Within r²SCAN+U, CrRuF6 in R-3 is found to have a density of states effective mass for electrons of 18 mₑ, a N_C (300 K) of 2e+21 per cm³, an energy separation to the next conduction band of the same spin of 0.85 eV, a separation between the spin-up and spin-down conduction band minima of 0.97 eV, a m_h* of 6.9 mₑ and a hole density-of-states effective mass of 12 mₑ.
Within r²SCAN+rVV10, monoclinic AgSnSbTe₃ in P2₁/m is found to have an energy above the hull (EAH) of 52 meV/atom, an atomisation energy per atom of 2.95 eV/atom, a D_calc of 6.74 g cm⁻³ and a formation enthalpy with spin-orbit coupling of -0.114 eV/atom.
Within DFT (r2SCAN), tetragonal LaRuPtGe₂ in P4/nmm is found to have an optical dielectric constant (real part, 633 nm) of -0.32 and an ε″(633 nm) of 19.
Within r²SCAN+rVV10, Ba2YSb2 in Ibam is found to have an EFG V_zz (Ba) of -5.96 ×10²¹ V/m², an asymmetry parameter η of the Ba EFG tensor of 0.66, a magnitude of the Ba quadrupole coupling constant of 34.0 MHz, a highest-frequency Ba NQR line of 18.2 MHz, an EFG V_zz (Y) of -7.25 ×10²¹ V/m² and an asymmetry parameter η of the Y EFG tensor of 0.88.
Na5VO5 in Pbcm was studied in DFT (r2SCAN), where its energy above the hull (EAH) equals 0.0 meV/atom, its atomisation energy per atom equals 4.29 eV/atom and its D_calc equals 2.72 g cm⁻³.
monoclinic Ca₃Rh₂Zn₄ in C2/m was studied in DFT (r2SCAN), where its worst-axis ρ_0λ equals 31.2 ×10⁻¹⁶ Ω m².
Within r²SCAN+rVV10, monoclinic C₁₀H₂I₂O₂S₂ in P2₁/c is found to have an electron m* at 3° relative to the a axis of 1.6 mₑ, an effective electron mass at 3° to the ab-plane normal of 6.0 mₑ and an electron m* (∥ b) of 28 mₑ.
CeAg2Br8 in C2/m was studied in r²SCAN with spin–orbit coupling, where its valence-band spin-splitting energy equals 0.00 meV, its valence-band linear Rashba/Dresselhaus spin-splitting coefficient equals 0.00 eV Å, its conduction-band spin splitting equals 0.00 meV and its spin-splitting strength α in the conduction band equals 0.00 eV Å.
Within r²SCAN+rVV10, tetragonal Ba₂Sc₂P₂O in I4/mmm is found to have a hydrostatic bulk modulus of 26.3 GPa.
tetragonal Sc₃ZrGa₁₂ in P4/mmm was studied in DFT (r2SCAN), where its shear modulus equals 36.7 GPa, its Young's modulus equals 96.7 GPa, its Poisson's ratio ν equals 0.32, its D_calc equals 6.51 g cm⁻³, its hydrostatic bulk modulus equals 87.6 GPa and its universal anisotropy equals 0.29.
monoclinic C₈H₄BrN₂OTl in P2₁/c was studied in r²SCAN+rVV10, where its shortest C–H bond length equals 1.08 angstrom, its shortest C–N bond length equals 1.16 angstrom, its shortest O–N bond length equals 1.32 angstrom, its shortest C–C bond length equals 1.39 angstrom, its shortest C–Br bond length equals 1.90 angstrom and its shortest Tl–O bond length equals 2.63 angstrom.
Within DFT (r2SCAN), monoclinic Li₃Nd₂PmSe₆ in C2/m is found to have an electron effective mass along a of 0.42 mₑ, an electron m* (∥ b) of 0.42 mₑ and an electron effective mass perpendicular to the ab plane of 0.50 mₑ.
hexagonal ScTi₅ in P-62m was studied in DFT (r2SCAN), where its heat of formation equals 0.05 eV/atom.
tetragonal LiMgPdF₆ in P4₂nm was studied in hybrid DFT (HSE06), where its computed minimum direct energy gap equals 2.42 eV.
hexagonal Sc₃Zr₃FeSb₂ in P-62m was studied in DFT (r2SCAN), where its EFG V_zz (Sc) equals -2.84 ×10²¹ V/m², its asymmetry parameter η of the Sc EFG tensor equals 0.45, its magnitude of the Sc quadrupole coupling constant equals 15.1 MHz, its highest-frequency Sc NQR line equals 3.17 MHz, its EFG V_zz (Zr) equals 2.94 ×10²¹ V/m² and its asymmetry parameter η of the Zr EFG tensor equals 0.04.
Within DFT (r2SCAN), monoclinic Rb₃K₂IrO₆ in C2/m is found to have a worst-axis ρ_0λ of 325 ×10⁻¹⁶ Ω m² and a spin polarisation of the current of 100 %.
Within DFT (r2SCAN), LiScGeO4 in Pnma is found to have a C44 of 52.1 GPa, a C55 of 59.3 GPa and a C66 of 60.6 GPa.
Within DFT (r2SCAN), orthorhombic Sr₂MnPt₂ in Immm is found to have an ω_p of 3.51 eV, an rms electron group velocity at E_F of 4.86 ×10⁵ m/s, a bulk resistivity × electron mean free path of 22.2 ×10⁻¹⁶ Ω m², a smallest intraband plasma frequency of 2.84 eV, a highest plasma frequency ω_p in any direction of 4.44 eV and a best-axis ρλ of 16.2 ×10⁻¹⁶ Ω m².
C32H22F2N6NiS4 in P-1 was studied in r²SCAN+rVV10, where its heat of formation equals 0.01 eV/atom.
monoclinic Na₂MnNpCl₈ in P2/m was studied in r²SCAN+U+rVV10, where its valence band effective density of states N_v at 300 K equals 1.1e+20 per cm³, its energy separation to the next valence band of the same spin equals 0.32 eV and its separation of the valence-band edges of the two spin channels equals 0.87 eV.
orthorhombic Sc₃Mn in Cmcm was studied in DFT (r2SCAN), where its shortest Sc–Mn bond length equals 2.90 angstrom.
trigonal SrCd₂Cl₆ in P-31m was studied in r²SCAN+rVV10 shifted to the HSE06 gap, where its ordinary index n_o at 589 nm (E ⊥ c) equals 1.79 and its n (E ∥ c, λ = 589 nm) equals 1.78.
monoclinic Sc₂NiPdBi₂ in Pm was studied in DFT (r2SCAN), where its shortest Sc–Ni bond length equals 2.68 angstrom, its shortest Ni–Bi bond length equals 2.69 angstrom, its shortest Sc–Pd bond length equals 2.74 angstrom and its shortest Pd–Bi bond length equals 2.77 angstrom.
rhombohedral SrCa₃Pd₈ in R3m was studied in DFT (r2SCAN), where its avg. Bader charge (Sr) equals 1.32 e, its avg. Bader charge (Ca) equals 1.38 e and its avg. Bader charge (Pd) equals -0.68 e.